Q: What does r2SCAN give for a Zn atom (neighbours O at 1.86 and 1.97 Å; H at 1.57 Å; nearest metal Ga at 2.99 Å; 1.57 Å from the defect) at an O vacancy holding one H (charge -1; as H on metal; the missing O was bonded to 1 In and 2 Zn; nearest metals In at 1.7 Å, Zn at 1.8 Å, Zn at 1.9 Å, Zn at 2.5 Å and Zn at 3.2 Å) in a-InGaZnO$_{4}$ at a low density of 5.24 g/cm³ (remark: such values missed their lab check; a learned potential made the glass; metals trap two of the electrons, and in HSE06 such forms are almost never as stable as charge +1)?
A: The ⁶⁷Zn quadrupolar coupling constant C_Q is 51.8 MHz and the quadrupolar asymmetry parameter η$_{Q}$ is 0.54.